First-principles data

r²SCAN run on LiTiSi₂O₆ (space group C2/c) finished: density = 3.23 g/cm³, energy above competing phases = 1 meV/atom, cohesive energy = 6.24 eV/atom